PoGa2Se4 (I4/m), (100) surface, 3.8 Å film by PBEsol → surface energy per unit area 0.41 J m⁻²
Ge₃BiGaTe₆ (No. 8), v_{Te} (q = 0) (site 2 of 6), 33-atom cell, from the pure elements by rVV10 → formation enthalpy 0.95 eV